Computed values

Rb2TeCl2Br4 in I4/m / r2SCAN / lowest zone-centre optic mode frequency (negative when imaginary) -26.99 cm⁻¹
zhangpeishanite (BaClF), +3.6% shear strain between [001] and [110] / r2SCAN / static dielectric constant 8
ordered Zr0.5Ti0.5Te2 in P2/m, no. 10, -3% uniaxial strain along [001] / r2SCAN+D3(BJ) / strain energy per atom 6.506 meV per atom / axial stress under uniaxial loading (tensile positive) -2.413 GPa
ordered Ge0.5Sn0.5SSe in Pm, no. 6, on the lattice of HfSnS2Se2 / BEEF-vdW / computed E_g (direct) 0.545 eV
AlMgRh in P-62m, no. 189 / PET-MAD-S 1.6 (machine-learned potential) / lowest zone-centre optic mode frequency (negative when imaginary) 114.6 cm⁻¹
CrFe4Pt in F-43m, no. 216 / HSE06 / computed band gap E_g 0.0 eV
AlSb in P42/mnm / GW (G0W0@HSE06) / computed band gap E_g 1.6 eV [experiment: AlSb (phase not stated): band gap = 1.6 eV (indirect, conduction minimum near X)]
Al6NiRh3 in Amm2, no. 38 / PBEsol / cell volume per atom 13 Å3/atom
La3ZnCd2 in P4/mmm / r2SCAN / stiffness matrix element C33 61.14 GPa / stiffness matrix element C44 33.22 GPa / direction-averaged ω_p 3.460 eV / ω_p (basal plane) 3.405 eV / intraband plasma frequency ω_p (E ∥ c) 3.568 eV / mean ρ_0 × λ over crystal directions 17.32 10⁻¹⁶ Ω m²
NiRuSn2Ta2 in I-42d, no. 122 / r2SCAN / lattice constant a 6.077 Å / c-axis lattice parameter 12.11 Å / ρ_calc 11.27 g/cm^3 / average distance from each atom to its closest neighbor 2.603 Å
AgK2NaO2 in P-4m2, no. 115 / HSE06 / computed band gap E_g 2.0 eV
magnesium gallium selenide (MgGa2Se4) in I-4, no. 82 / r2SCAN / static dielectric constant 9
Ca2O3Sc in Immm, no. 71 / rSCAN / formation enthalpy -3.2 eV/atom
CrO3Sb in R3c, no. 161 / PBEsol / cell volume per atom 12 Å3/atom
C11b AlCr2 in I4/mmm, no. 139, +1.6% biaxial strain in the (110) plane / HSE06 / cell volume per atom 12 Å3/atom
In5As4Sb in I-4 / PBEsol / formation enthalpy -0.2 eV/atom
ordered PbSe0.8Te0.2 in R3m, no. 160 / BEEF-vdW / formation enthalpy -0.4 eV/atom
LaRbSSe in R3m, no. 160 / HSE06 / formation enthalpy -2.0 eV/atom
Br4CsGeRb in I4mm, no. 107 / r2SCAN / computed band gap E_g 1.4 eV
CaI4Tl2 in C2/m, no. 12 / LDA (remark: doubtful: it includes the strain energy of another functional's geometry) / formation enthalpy -1.3 eV/atom
AlP in P42/mnm, +1.5% biaxial strain in the (100) plane / r2SCAN+D3(BJ)-ATM / strain energy per atom 3.851 meV per atom / mean in-plane stress (negative in compression) 2.031 GPa
CIn2S in I-42d, no. 122 / PET-OMat-S+D3(BJ) (machine-learned potential) / bulk modulus B 79 GPa
C4NbTi3 in R-3m, no. 166 / HSE12+SOC / near-Fermi-level density of states (DOS, window half-width ≈ 0.2 eV) 0.176 states/eV per atom
MgTi2Au3 in P4/mmm / PBEsol+SOC / computed band gap E_g 0.0 eV
HfZrMoAu in F-43m / BEEF-vdW / computed band gap E_g 0.0 eV
Cu2GaSbSe4 in I-42m / LDA (remark: without LO-TO splitting) / maximum zone-center phonon frequency (no LO-TO splitting) 242 cm⁻¹
AgCNO in Cmcm, no. 63 / r2SCAN+D3(BJ) / cell volume per atom 14 Å3/atom
Br2ClSc in C2/m, no. 12 / rVV10 (remark: doubtful) / CBM effective mass 1.49 m₀
Au3KNa2PSb in R3m, no. 160, +0.8% biaxial strain in the (0001) plane / r2SCAN / strain energy per atom 0.502 meV per atom / mean in-plane stress (negative in compression) 0.394 GPa
MgO3Pd in R-3, no. 148 / mTASK / harmonic average of the effective mass of holes over crystal directions 2.941 m₀
Mo6NiRh in Pm-3, no. 200 / MS1 / cell volume per atom 15 Å3/atom
CaMgS2 in P4/mmm, no. 123, +3.6% biaxial strain in the (001) plane, other dimensions held / HSE06+BSE / index of refraction n at a wavelength of 589 nm accounting for electron-hole attraction 2.608